## TeOSe in P21/m, Sb substituting for Se, 1 in 8
DSH results
remark: doubtful
computed largest energy gap near the Fermi level: 0.863 eV

## FeCoPt2 in Cmmm, Ru substituting for Fe, 1 in 8
r²SCAN results
lattice parameter along the a axis: 5.420 angstrom
lattice constant b: 7.489 angstrom
c lattice constant: 2.708 angstrom
avg. dopant–NN distance (12 neighbors): 2.695 angstrom
change in average atomic volume: 0.568 %

## tetragonal TiIr2In in P4/mmm
HSE results
near-Fermi-level density of states (DOS, window half-width ≈ 0.2 eV): 0.293 states/eV per atom
average Fermi velocity: 7.691 10⁵ m/s

## orthorhombic Cu4In in Imma
GGA-PBEsol results
volume: 13 Å³/atom

## orthorhombic Cu2HgSiSe2Te2 in Fmm2
PET-MAD-S 1.6 (machine-learned potential) results
volume: 25 Å³/atom

## trigonal TiMo2Se6 in P3m1
r2SCAN+rVV10+SOC results
near-Fermi-level density of states (DOS, window half-width ≈ 0.4 eV): 0.189 states/eV per atom

## W3Ru3Pt2 in Pmmm, neutral Pt-on-W antisite (next to 4 Pt, 4 Ru and 4 W), 32-atom cell, from the pure elements
HSE results
remark: doubtful: it includes the strain energy of another functional's geometry
ΔE_f: -0.2 eV

## tetragonal SrGa2O4 in I-42d, neutral point defect V_Sr, relative to the pure elements, supercell of 28 atoms
MACE-MPA-0 (machine-learned potential) results
ΔE_f: 7.8 eV

## trigonal Sr3Al3Ge2SbO14 in P321, point defect Ag_Sr, 1 out of 6
r²SCAN results
net spin magnetization integrated over the cell: 1 μ_B
maximum site-projected spin moment: 0.404 μ_B

## Zn3Sb2 in P-1, (100) surface, 4.2 Å film
r²SCAN results
valence band maximum below the vacuum level: 4.6 eV

## wolframite-type ScTaO4 in P2/c
MS1 results
volume: 12 Å³/atom

## tetragonal TmFe4Si2(100) in P4_2/mnm, 3.5-Å-thick slab
GGA-PBEsol results
mean nearest-neighbor separation: 2.270 angstrom
film thickness (nucleus to nucleus): 3.037 angstrom
minimum atomic pair distance r_min: 2.161 angstrom

## hexagonal TiNi6Ge6(10-11) in P6/mmm, 11.3-Å-thick slab
MACE-MPA-0 (machine-learned potential) results
specific surface energy: 1.3 J m⁻²

## LaFeSi3 in I4mm, (100) surface, 6.2 Å film
r²SCAN results
near-Fermi-level density of states (DOS, window half-width ≈ 0.2 eV): 0.686 states/eV per atom

## MoNi2, (001) surface slab, thickness ≈ 11 Å, Pt substituted for the outermost Ni
r²SCAN results
near-Fermi-level density of states (DOS, window half-width ≈ 0.2 eV): 0.791 states/eV per atom

## orthorhombic MgNi2H3 in Cmce
PET-OMat-S (machine-learned potential) results
remark: without LO-TO splitting
highest phonon wavenumber at q = 0 (without LO–TO splitting): 1713 cm^-1

## orthorhombic HgZn3STe3(010) in Amm2, 17.0-Å-thick slab
r²SCAN results
specific surface energy: 0.3 J m⁻²

## NaRaIrH6 in F-43m, neutral Ir-on-Na antisite, 36-atom cell
r2SCAN+rVV10 results
net spin magnetization integrated over the cell: 2 μ_B
maximum site-projected spin moment: 1.748 μ_B

## monoclinic GaAl3P2Sb2(010) in Cm, 4.1-Å-thick slab
GGA-PBEsol results
specific surface energy: 0.6 J m⁻²

## tetragonal B2NP(100) in P-4m2, 7.2-Å-thick slab
r²SCAN results
electron affinity (EA): 4.7 eV

## triclinic ordered Mg0.5Hg0.5S in P1, point defect Zn_Mg (site 1 of 2), 1 out of 8
HISS results
computed largest energy gap near the Fermi level: 2.461 eV
computed E_LUMO − E_HOMO: 2.461 eV

## orthorhombic LaFe2AlO6(100) in Imm2, 8.4-Å-thick slab
HSE results
total magnetic moment per atom: 1.0 μ_B/atom

## tetragonal Ba2MgGa4Al3 in P-4m2, neutral point defect Mg_Ba, relative to the pure elements, supercell of 30 atoms
r2SCAN+SOC results
remark: doubtful: it includes the strain energy of another functional's geometry
ΔE_f: 2.7 eV

## orthorhombic Be2MgZn5S8 in Amm2
MACE-MPA-0 (machine-learned potential) results
VRH shear modulus G: 35.14 GPa
E_VRH: 91.01 GPa
maximum zone-centre vibrational frequency of the computational cell: 489.4 cm^-1
ΔE_mix vs. I-42m BeZn3S4 and I-42m BeMg3S4: 1.445 meV per atom
Voigt-Reuss-Hill Poisson ratio ν_VRH: 0.295
polycrystalline longitudinal sound velocity: 5.931 km s⁻¹

## trigonal Au7In6Sb2 in P-3m1, neutral point defect V_In (site 3 of 3), relative to the pure elements, supercell of 45 atoms
HSE results
remark: doubtful: it includes the strain energy of another functional's geometry
ΔE_f: 1.0 eV

## Cs2CrF6 in Fm-3m, (110) surface, 6.3 Å film
N12-SX results
computed E_gap: 3.3 eV

## rhombohedral MgTe in R-3m, freestanding sheet, 2-layer
PBEsol+D3(BJ) results
electron affinity (EA): 3.3 eV

## Sc4Ga2O, (100) film, about 8 Å thick (on the ordered crystal's own axes), with Lu for the outermost Sc
r²SCAN results
near-Fermi-level density of states (DOS, window half-width ≈ 0.2 eV): 0.622 states/eV per atom

## tetragonal Cs2N3Br(100) in P4/mbm, 6.3-Å-thick slab
HSEsol results
computed smallest valence-to-conduction band gap at the same k-point: 4.848 eV

## R-phase BiFeO3, point defect Pt_Bi, 1 out of 8
DD-RSH-CAM results
remark: doubtful
computed largest energy gap near the Fermi level: 1.424 eV
computed E_LUMO − E_HOMO: 1.424 eV
net spin magnetization integrated over the cell: 1 μ_B
maximum site-projected spin moment: 4.339 μ_B

## trigonal Pb3Zr2TiO9 in P3m1, neutral point defect V_Zr (site 2 of 2), 30-atom host supercell
SCAN0 results
remark: doubtful: the moment doesn't fit the electron count, so bands are partly filled on this k-mesh
computed largest energy gap near the Fermi level: 0.956 eV
computed E_LUMO − E_HOMO: 0.000 eV
net spin magnetization integrated over the cell: 3.5 μ_B
maximum site-projected spin moment: 0.933 μ_B

## hexagonal Ti3In3Al2(10-10) in P-62m, 6.4-Å-thick slab
GGA-PBEsol results
computed E_gap: 0.0 eV